DFT results

Crystal, Symmetry, Method, Remark, Computed band gap Eg [eV], experiment
Na3Pm2(BO3)3, "Amm2, #38", hybrid DFT (HSE06), 4f levels left out, 5.52, -
TbOsB4, Pbam, DFT (r2SCAN), 4f levels left out, 0.00, -
CeHf2N4, Cmcm, hybrid DFT (HSE06), -, 0.46, -
Sr2CaV2O8, R-3m, DFT (r2SCAN), -, 4.07, -
Zr2Ni6Zn, P-3m1, DFT (r2SCAN), -, 0.00, -
BiZr4Te3, "Pmmn, #59", hybrid DFT (HSE06), -, 0.00, -
C36H36Fe2O2S2Sn, P1, hybrid DFT (HSE06), -, 4.37, -
KCaAsO4, "Cmcm, #63", DFT (r2SCAN), -, 4.60, -
Cu2V6O15, "P-1, #2", hybrid DFT (HSE06), -, 0.00, -
Na2CeCu2Se4, "C2/m, #12", DFT (r2SCAN), -, 0.23, -
Sn3SeS3, "Cmcm, #63", hybrid DFT (HSE06), -, 0.00, -
Al3Cm3Si3O12N2, C2, hybrid DFT (HSE06), -, 5.01, -
Sr2Eu(AsO4)2, "R-3m, #166", hybrid DFT (HSE06), -, 2.15, -
BiPaMoO6, "P-31c, #163", hybrid DFT (HSE06), -, 1.58, -
CaMgSe2, "R-3m, #166", hybrid DFT (HSE06), -, 3.36, -
PdSe2, R-3m, hybrid DFT (HSE06), -, 0.00, "PdSe2 (orthorhombic, Pbca): band gap = 0.4 eV (polycrystal, thermal gap, p-type)"